Calculated properties

With r2SCAN meta-GGA, we obtain for europium disilicide in I4_1/amd, No. 141 a nearest-neighbour Si–Si distance of 2.30 angstrom and a Eu–Si nearest-neighbor distance of 3.11 angstrom.
Calculations on Sc2Rh5AuB2 in P4/mbm, No. 127 with r2SCAN meta-GGA yield a L* (CIELAB colour) of 80, a CIELAB a* of -1, a b* (CIELAB color) of 6 and a chroma in the CIE L*a*b* colour space of 6.
With r2SCAN meta-GGA, we obtain for NbMoPd4 in Pmmm (remark: metallic, and in good metals electrons carry most of the heat) a B/G of 2.42, a speed of longitudinal sound waves of 5.59 km/s, a shear-wave speed cs of 2.89 km/s, a vm of 3.23 km/s, a Debye temp. of 389 K and a κph,min of 1.0 W m⁻¹ K⁻¹.
Calculations on RhCu8 in I4/mmm, No. 139 with r2SCAN meta-GGA yield a mean imaginary part of the interband dielectric function from 800 to 2500 nm of 35.
With r2SCAN meta-GGA, we obtain for Sr3Pt4Ga2 in C2/m a L* (CIELAB colour) of 76, a CIELAB a* of 1, a b* (CIELAB color) of 1 and a chroma in the CIE L*a*b* colour space of 1.
Calculations on Sn2SeS3 in R-3m with r2SCAN+rVV10 yield an effective mass of electrons in the (001) plane of 0.36 m_e and a c-axis electron effective mass of 0.59 m_e.
With r2SCAN+rVV10 shifted to the HSE06 gap, we obtain for ordered Cs0.5K0.5FeS2 in C2, No. 5 a computed absorption onset relative to the band gap of 0.22 eV, an absorption threshold for vertical transitions at α = 10 μm⁻¹ of 3.03 eV, a direct-transition absorption coefficient α(589 nm) of 0.00 per μm and a photovoltaic efficiency limit of a 0.5 μm film from direct optical transitions of 7.9 %.
Calculations on K3Eu(PO4)2 in P2_1/m, No. 11 with r2SCAN meta-GGA yield a bulk modulus B0 of 57 GPa.
With r2SCAN meta-GGA, we obtain for Co2Ni3Rh in C2/m, No. 12 a DOS at EF of 0.93 per eV per atom.
With r2SCAN meta-GGA, we obtain for SrZrGe2O7 in C2 a K of 113 GPa.
Calculations on La2YC6 in C2/m with r2SCAN meta-GGA yield an elastic stiffness C44 of 54.1 GPa, an elastic stiffness C55 of 99.3 GPa, an elastic stiffness C66 of 27.0 GPa, an elastic stiffness C15 of -96.4 GPa, an elastic stiffness C25 of 26.4 GPa and an elastic stiffness C35 of -6.7 GPa.
With r2SCAN meta-GGA, we obtain for BaRh2(P2O7)2 in P-1 an average atomic basin volume of barium from Bader analysis of 24.5 Å³, an average atomic basin volume of rhodium from Bader analysis of 11.7 Å³, an average atomic basin volume of phosphorus from Bader analysis of 2.9 Å³ and an average atomic basin volume of oxygen from Bader analysis of 14.6 Å³.